Computed values

## TaN (tantalum(III) nitride) in P$\bar{6}$2m, migration of the Br interstitial, in its stable configuration Br displaces N and occupies its site, along [001], where diffusion is fastest, HBr and H$_{2}$ partial pressures of 1 bar each, dilute limit assumed, compound formation neglected
RPBE + harmonic transition-state theory on rescaled r2SCAN geometries and vibrations results
remark: not checked against measurements; the small cell strains the interstitial, raising its energy; the small cell strains the saddle, raising its energy; one saddle of the network is mostly a move of host atoms, with an assumed prefactor; a lower path may have been missed
log10 permeability in atoms/(m·s) at 100 °C: -157.1
log10 permeability in atoms/(m·s) at 400 °C: -79.5
log10 permeability in atoms/(m·s) at 800 °C: -43.5

## Hf in P63/mmc, F migration by the interstitial mechanism, in the fastest direction, nearly isotropic, under 1 bar of F2, as if the solution stayed dilute and no compound formed
r2SCAN+rVV10 + harmonic transition-state theory on rescaled r2SCAN geometries and vibrations results
remark: not checked against measurements; beyond the dilute limit, so only a formal value
log10 permeability in atoms/(m·s) at 100 °C: 51.5
log10 permeability in atoms/(m·s) at 400 °C: 36.6
log10 permeability in atoms/(m·s) at 800 °C: 29.8

## TiAl3 in I4/mmm, P migration by the interstitial mechanism, on the way P takes a site of Al and pushes that atom out, in the fastest direction, along [001], under 1 bar of P2, as if the solution stayed dilute and no compound formed
RPBE + harmonic transition-state theory on rescaled r2SCAN geometries and vibrations results
remark: not checked against measurements
log10 permeability in atoms/(m·s) at 100 °C: -9.4
log10 permeability in atoms/(m·s) at 400 °C: 2.9
log10 permeability in atoms/(m·s) at 800 °C: 8.7

## Pt in Fm-3m, S migration by the interstitial mechanism, under 1 bar of S2, as if the solution stayed dilute and no compound formed
RPBE + harmonic transition-state theory on rescaled r2SCAN geometries and vibrations results
remark: not checked against measurements; run without spin, though r2SCAN would give the crystal moments; the small cell strains the interstitial, raising its energy; the small cell strains the saddle, raising its energy
log10 permeability in atoms/(m·s) at 100 °C: -21.0
log10 permeability in atoms/(m·s) at 400 °C: -3.9
log10 permeability in atoms/(m·s) at 800 °C: 4.1

## RhSi (rhodium monosilicide) in Pnma, migration of the Ar interstitial, ground state Ar on a Si site with the Si ejected, along the fast axis [010], p(Ar) = 1 bar, ideal dilute solution, compound formation neglected
RPBE + harmonic transition-state theory on rescaled r2SCAN geometries and vibrations results
remark: not checked against measurements; the small cell strains the interstitial, raising its energy; the small cell strains the saddle, raising its energy; one saddle of the network is mostly a move of host atoms, with an assumed prefactor; a lower path may have been missed
log10 permeability in atoms/(m·s) at 100 °C: -127.9
log10 permeability in atoms/(m·s) at 400 °C: -64.4
log10 permeability in atoms/(m·s) at 800 °C: -34.8

## ZrSi2 in Cmcm, F migration by the interstitial mechanism, in the fastest direction, along [100], under 1 bar of F2, as if the solution stayed dilute and no compound formed
RPBE + harmonic transition-state theory on rescaled r2SCAN geometries and vibrations results
remark: not checked against measurements
log10 permeability in atoms/(m·s) at 400 °C: 16.6
log10 permeability in atoms/(m·s) at 800 °C: 17.3

## CoSi in P213, Br migration by the interstitial mechanism, on the way Br takes a site of Co and pushes that atom out, under 1 bar of Br2, as if the solution stayed dilute and no compound formed
r2SCAN + harmonic transition-state theory results
remark: not checked against measurements; the small cell strains the interstitial, raising its energy; the small cell strains the saddle, raising its energy; one saddle of the network is mostly a move of host atoms, with an assumed prefactor; an unconverged hop may be higher
log10 permeability in atoms/(m·s) at 100 °C: -147.4
log10 permeability in atoms/(m·s) at 400 °C: -74.2
log10 permeability in atoms/(m·s) at 800 °C: -40.3

## MoN (molybdenum mononitride) in Pnma, migration of the F interstitial, along [010], where transport is fastest, 1 bar F$_{2}$ atmosphere, treated as an ideal dilute solution without compound formation
PBEsol + harmonic transition-state theory on rescaled r2SCAN geometries and vibrations results
remark: not checked against measurements; the defect's cell may have distorted, which slightly raises its energy; the small cell strains the saddle, raising its energy
log10 permeability in atoms/(m·s) at 100 °C: -38.1
log10 permeability in atoms/(m·s) at 400 °C: -13.3
log10 permeability in atoms/(m·s) at 800 °C: -1.8

## PtAl$_{2}$ (platinum dialuminide) in Fm$\bar{3}$m, migration of the Cl interstitial, ground state Cl on a Pt site with the Pt atom pushed out, 1 bar each of HCl and H$_{2}$, dilute limit, no compound formation
r2SCAN + harmonic transition-state theory results
remark: not checked against measurements; the lowest interstitial has a host atom off its site, which may take a high barrier to reach; in the undisturbed crystal it would dissolve less, bind to vacancies much more strongly and perhaps move faster; an unconverged hop may be higher; reaching this path from the most stable site may cost more
log10 permeability in atoms/(m·s) at 100 °C: -31.2
log10 permeability in atoms/(m·s) at 400 °C: -9.3
log10 permeability in atoms/(m·s) at 800 °C: 0.9

## ZrN (zirconium(III) nitride) in Fm$\bar{3}$m, migration of the P interstitial, ground state P on a N site with the N atom pushed out, 1 bar P2, dilute limit, no compound formation
PBEsol + harmonic transition-state theory on rescaled r2SCAN geometries and vibrations results
remark: not checked against measurements; the small cell strains the saddle, raising its energy
log10 permeability in atoms/(m·s) at 100 °C: -83.8
log10 permeability in atoms/(m·s) at 400 °C: -38.5
log10 permeability in atoms/(m·s) at 800 °C: -17.4